Calculated properties

[r²SCAN+U] VMg₄O₅ (R3̄m), temperature: 300 (remark: without scattering by spins): largest eigenvalue of κ_lat (r2SCAN+U, phonon BTE, T = 300 K) = 31.35 W/mK, r2SCAN+U BTE mean phonon thermal conductivity at 300 K neglecting phonon-isotope scattering = 29.35 W/mK, a-axis lattice thermal conductivity κ_lat at 300 K (r2SCAN+U, phonon BTE) = 31.35 W/mK, b-axis κL at 300 K from the phonon BTE with r2SCAN+U = 31.35 W/mK, κph ∥ c (300 K, BTE, r2SCAN with Hubbard U) = 17.84 W/mK
[r²SCAN+U] Cr₂MnNiO₆ (R3), temperature: 300 (remark: without scattering by spins): largest eigenvalue of κ_lat (r2SCAN+U, phonon BTE, T = 300 K) = 27.83 W/mK, r2SCAN+U BTE mean phonon thermal conductivity at 300 K neglecting phonon-isotope scattering = 27.03 W/mK, a-axis lattice thermal conductivity κ_lat at 300 K (r2SCAN+U, phonon BTE) = 25.94 W/mK, b-axis κL at 300 K from the phonon BTE with r2SCAN+U = 25.94 W/mK, κph ∥ c (300 K, BTE, r2SCAN with Hubbard U) = 27.83 W/mK
[r²SCAN+U] Na2VO3 (Cmc21), temperature: 300 (remark: without scattering by spins): largest eigenvalue of κ_lat (r2SCAN+U, phonon BTE, T = 300 K) = 4.51 W/mK, r2SCAN+U BTE mean phonon thermal conductivity at 300 K neglecting phonon-isotope scattering = 3.39 W/mK, a-axis lattice thermal conductivity κ_lat at 300 K (r2SCAN+U, phonon BTE) = 2.68 W/mK, b-axis κL at 300 K from the phonon BTE with r2SCAN+U = 2.96 W/mK, κph ∥ c (300 K, BTE, r2SCAN with Hubbard U) = 4.51 W/mK
[r²SCAN+U] delafossite AgCoO2 (R-3m), temperature: 300: largest eigenvalue of κ_lat (r2SCAN+U, phonon BTE, T = 300 K) = 97.52 W/mK, r2SCAN+U BTE mean phonon thermal conductivity at 300 K neglecting phonon-isotope scattering = 80.14 W/mK, 4-phonon to total scattering rate ratio τ_4ph⁻¹/τ_tot⁻¹ for heat-carrying modes (phonon BTE, r2SCAN+U, 300 K) = 10.0 %, phonon mean free path at 50% cumulative lattice thermal conductivity at 300 K (BTE, r2SCAN+U) = 101.4 nm, a-axis lattice thermal conductivity κ_lat at 300 K (r2SCAN+U, phonon BTE) = 97.52 W/mK, b-axis κL at 300 K from the phonon BTE with r2SCAN+U = 97.52 W/mK